Calculated properties

the gas-phase reaction CH3C(O)OH + SiCl(OSiH3)3 → HCl + Si(OSiH3)3(OC(O)(CH3)) (second reactant: a molecular model of a chloride; surface modeled: silica) was studied in ωB97M-V//ωB97X-D3(BJ), where its Eckart tunneling factor at the highest transition state (100 °C) equals 1, its Eckart tunneling factor at the highest transition state (200 °C) equals 1, its Eckart tunneling factor at the highest transition state (300 °C) equals 1 and its Eckart tunneling factor at the highest transition state (400 °C) equals 1.

Within ωB97M-V//ωB97X-D3(BJ), the gas-phase reaction HfCpCl3 + Si(NH2)(OSiH3)3 → Hf(NH2)Cl3 + Si(OSiH3)3(cyclo[CHCHCHCHCH]) (second reactant: a molecular model of an amino group on oxide; surface modeled: silicon oxynitride) (remark: another of the model's groups binds in the highest saddle, which may lie too low) is found to have a Eckart tunneling factor at the highest transition state (100 °C) of 1, a Eckart tunneling factor at the highest transition state (200 °C) of 1, a Eckart tunneling factor at the highest transition state (300 °C) of 1 and a Eckart tunneling factor at the highest transition state (400 °C) of 1.

the gas-phase ligand exchange SiCl(CH3)3 + BH3 → SiH(CH3)3 + BH2Cl was studied in ωB97M-V//ωB97X-D3(BJ), where its Eckart tunneling factor at the highest transition state (100 °C) equals 1, its Eckart tunneling factor at the highest transition state (200 °C) equals 1, its Eckart tunneling factor at the highest transition state (300 °C) equals 1 and its Eckart tunneling factor at the highest transition state (400 °C) equals 1.

Within ωB97M-V//ωB97X-D3(BJ) (ωB97X-V for some structures), the homogeneous gas reaction in which WOF4 and Si2H6 swap ligands to yield WH(O)F3 and SiH3SiH2F is found to have a Eckart tunneling factor at the highest transition state (100 °C) of 1, a Eckart tunneling factor at the highest transition state (200 °C) of 1, a Eckart tunneling factor at the highest transition state (300 °C) of 1 and a Eckart tunneling factor at the highest transition state (400 °C) of 1.

Within ωB97M-V//ωB97X-D3(BJ), WOCl4 + CH3OH → WO(CH3O)Cl3 + HCl (gas-phase protonolysis) is found to have a Eckart tunneling factor at the highest transition state (100 °C) of 1, a Eckart tunneling factor at the highest transition state (200 °C) of 1, a Eckart tunneling factor at the highest transition state (300 °C) of 1 and a Eckart tunneling factor at the highest transition state (400 °C) of 1.

gas-phase abstraction from NbF5 by CH3 to form NbF4 and CH3F was studied in ωB97M-V//ωB97X-D3(BJ), where its Eckart tunneling factor at the highest transition state (100 °C) equals 2.3, its Eckart tunneling factor at the highest transition state (200 °C) equals 1.6, its Eckart tunneling factor at the highest transition state (300 °C) equals 1.4 and its Eckart tunneling factor at the highest transition state (400 °C) equals 1.3.

the gas-phase addition of HCHO to MoO2Br2 to form Mo(HCOO)(OH)Br2 was studied in ωB97M-V//ωB97X-D3(BJ), where its Eckart tunneling factor at the highest transition state (100 °C, singlet path) equals 23, its Eckart tunneling factor at the highest transition state (200 °C, singlet path) equals 4.3, its Eckart tunneling factor at the highest transition state (300 °C, singlet path) equals 2.4 and its Eckart tunneling factor at the highest transition state (400 °C, singlet path) equals 1.9.

Within ωB97M-V//ωB97X-D3(BJ), the homogeneous gas reaction in which GeCl4 and SiH(CH3)3 swap ligands to yield GeHCl3 and SiCl(CH3)3 is found to have a Eckart tunneling factor at the highest transition state (100 °C) of 1, a Eckart tunneling factor at the highest transition state (200 °C) of 1, a Eckart tunneling factor at the highest transition state (300 °C) of 1 and a Eckart tunneling factor at the highest transition state (400 °C) of 1.

Within ωB97M-V//ωB97X-D3(BJ), the gas-phase reaction SiCl3(CH2CH2CH3) + Si(OSiH3)3 → SiCl2(CH2CH2CH3) + SiCl(OSiH3)3 (second reactant: a molecular model of an E′ centre, which is a threefold Si with an unpaired electron; surface modeled: silica) is found to have a Eckart tunneling factor at the highest transition state (100 °C) of 1, a Eckart tunneling factor at the highest transition state (200 °C) of 1, a Eckart tunneling factor at the highest transition state (300 °C) of 1 and a Eckart tunneling factor at the highest transition state (400 °C) of 1.

Within ωB97M-V//ωB97X-D3(BJ), the homogeneous gas reaction in which InCl3 and Al(C2H5)3 swap ligands to yield In(C2H5)Cl2 and Al(C2H5)2Cl is found to have a Eckart tunneling factor at the highest transition state (100 °C) of 1, a Eckart tunneling factor at the highest transition state (200 °C) of 1, a Eckart tunneling factor at the highest transition state (300 °C) of 1 and a Eckart tunneling factor at the highest transition state (400 °C) of 1.

Within ωB97M-V//ωB97X-D3(BJ), SnCl2 + HCOOH → Sn(HCOO)Cl + HCl (gas-phase protonolysis) is found to have a Eckart tunneling factor at the highest transition state (100 °C) of 1, a Eckart tunneling factor at the highest transition state (200 °C) of 1, a Eckart tunneling factor at the highest transition state (300 °C) of 1 and a Eckart tunneling factor at the highest transition state (400 °C) of 1.

the gas-phase reaction HfCpCl3 + cyclo[OSiH2OSiH2OSiH2OSiH2] → Hf(OSiH2OSiH2OSiH2OSiH2(cyclo[CHCHCHCHCH]))Cl3 (second reactant: a molecular model of a siloxane ring of four Si; surface modeled: silica) was studied in ωB97M-V//ωB97X-D3(BJ) (remark: another of the model's groups binds in the highest saddle, which may lie too low), where its Eckart tunneling factor at the highest transition state (100 °C) equals 1, its Eckart tunneling factor at the highest transition state (200 °C) equals 1, its Eckart tunneling factor at the highest transition state (300 °C) equals 1 and its Eckart tunneling factor at the highest transition state (400 °C) equals 1.

Within ωB97M-V//ωB97X-D3(BJ), the gas-phase oxidative addition Ru(Me-amd)2(CO) + HCl → RuH(Me-amd)2Cl(CO) (Me-amd: N,N'-dimethylacetamidinate) is found to have a Eckart tunneling factor at the highest transition state (100 °C) of 1, a Eckart tunneling factor at the highest transition state (200 °C) of 1, a Eckart tunneling factor at the highest transition state (300 °C) of 1 and a Eckart tunneling factor at the highest transition state (400 °C) of 1.

the gas-phase reaction MoOF4 + Si(NH2)4 → Mo(NHSi(NH2)3)(OH)F4 (second reactant: a molecular model of an amino group; surface modeled: silicon nitride) was studied in ωB97M-V//ωB97X-D3(BJ) (remark: another of the model's groups binds in the highest saddle, which may lie too low), where its Eckart tunneling factor at the highest transition state (100 °C) equals 2.3, its Eckart tunneling factor at the highest transition state (200 °C) equals 1.6, its Eckart tunneling factor at the highest transition state (300 °C) equals 1.4 and its Eckart tunneling factor at the highest transition state (400 °C) equals 1.3.

the gas-phase reaction Ru(C2H5)Cp(CO)2 + cyclo[OSiH2OSiH2OSiH2] → Ru(OSiH2OSiH2OSiH2CH2CH3)Cp(CO)2 (second reactant: a molecular model of a siloxane ring of three Si; surface modeled: silica) was studied in ωB97M-V//ωB97X-D3(BJ), where its Eckart tunneling factor at the highest transition state (100 °C) equals 1, its Eckart tunneling factor at the highest transition state (200 °C) equals 1, its Eckart tunneling factor at the highest transition state (300 °C) equals 1 and its Eckart tunneling factor at the highest transition state (400 °C) equals 1.

Within ωB97M-V//ωB97X-D3(BJ), the gas-phase abstraction Ir(EtCp)(chd) + CH3 → Ir(cyclo[C(CHCH3)CHCHCHCH])(chd) + CH4 (chd: 1,3-cyclohexadiene) is found to have a Eckart tunneling factor at the highest transition state (100 °C) of 8.2, a Eckart tunneling factor at the highest transition state (200 °C) of 3.4, a Eckart tunneling factor at the highest transition state (300 °C) of 2.3 and a Eckart tunneling factor at the highest transition state (400 °C) of 1.8.

SiH2Cl2 + HCOOH → SiHCl2OCHO + H2 (gas-phase protonolysis) was studied in ωB97M-V//ωB97X-D3(BJ), where its Eckart tunneling factor at the highest transition state (100 °C) equals 1.8, its Eckart tunneling factor at the highest transition state (200 °C) equals 1.4, its Eckart tunneling factor at the highest transition state (300 °C) equals 1.3 and its Eckart tunneling factor at the highest transition state (400 °C) equals 1.2.

Within ωB97M-V//ωB97X-D3(BJ), the gas-phase reaction SiCl(CH3)3 + Si(NH2)(OSiH3)3 → Si(CH3)3(NHSi(OSiH3)3) + HCl (second reactant: a molecular model of an amino group on oxide; surface modeled: silicon oxynitride) is found to have a Eckart tunneling factor at the highest transition state (100 °C) of 1, a Eckart tunneling factor at the highest transition state (200 °C) of 1, a Eckart tunneling factor at the highest transition state (300 °C) of 1 and a Eckart tunneling factor at the highest transition state (400 °C) of 1.

the gas-phase reaction HfCp2Cl2 + Si(OH)(CH3)(OSiH3)2 → Hf(OSi(CH3)(OSiH3)2)Cp2Cl + HCl (second reactant: a molecular model of a silanol beside a methyl; surface modeled: a low-k organosilicate) was studied in ωB97M-V//ωB97X-D3(BJ), where its Eckart tunneling factor at the highest transition state (100 °C) equals 1, its Eckart tunneling factor at the highest transition state (200 °C) equals 1, its Eckart tunneling factor at the highest transition state (300 °C) equals 1 and its Eckart tunneling factor at the highest transition state (400 °C) equals 1.

the gas-phase ligand exchange SiH2I2 + Al(C2H5)3 → SiHI2CH2CH3 + AlH(C2H5)2 was studied in ωB97M-V//ωB97X-D3(BJ), where its Eckart tunneling factor at the highest transition state (100 °C) equals 1, its Eckart tunneling factor at the highest transition state (200 °C) equals 1, its Eckart tunneling factor at the highest transition state (300 °C) equals 1 and its Eckart tunneling factor at the highest transition state (400 °C) equals 1.

Within ωB97M-V//ωB97X-D3(BJ) (ωB97X-V for some structures), the gas-phase ligand exchange MoOCl4 + AlH3 → MoH(O)Cl3 + AlH2Cl is found to have a Eckart tunneling factor at the highest transition state (100 °C) of 1, a Eckart tunneling factor at the highest transition state (200 °C) of 1, a Eckart tunneling factor at the highest transition state (300 °C) of 1 and a Eckart tunneling factor at the highest transition state (400 °C) of 1.

the gas-phase reaction Ru(chd)(CO)2 + Si(OH)(NH2)3 → RuH(OSi(NH2)3)(chd)(CO)2 (second reactant: a molecular model of a silanol on nitride; surface modeled: silicon nitride; chd: 1,3-cyclohexadiene) was studied in ωB97M-V//ωB97X-D3(BJ), where its Eckart tunneling factor at the highest transition state (100 °C) equals 2.5, its Eckart tunneling factor at the highest transition state (200 °C) equals 1.7, its Eckart tunneling factor at the highest transition state (300 °C) equals 1.4 and its Eckart tunneling factor at the highest transition state (400 °C) equals 1.3.

Within ωB97M-V//ωB97X-D3(BJ), the homogeneous gas reaction in which NbCl5 and SiH2I2 swap ligands to yield NbCl4I and SiH2ClI is found to have a Eckart tunneling factor at the highest transition state (100 °C) of 1, a Eckart tunneling factor at the highest transition state (200 °C) of 1, a Eckart tunneling factor at the highest transition state (300 °C) of 1 and a Eckart tunneling factor at the highest transition state (400 °C) of 1.

the gas-phase reaction HfI4 + Si(OH)2(OSiH3)2 → Hf(OSi(OH)(OSiH3)2)I3 + HI (second reactant: a molecular model of a geminal silanol; surface modeled: silica) was studied in ωB97M-V//ωB97X-D3(BJ) (remark: another of the model's groups binds in the highest saddle, which may lie too low), where its Eckart tunneling factor at the highest transition state (100 °C) equals 1, its Eckart tunneling factor at the highest transition state (200 °C) equals 1, its Eckart tunneling factor at the highest transition state (300 °C) equals 1 and its Eckart tunneling factor at the highest transition state (400 °C) equals 1.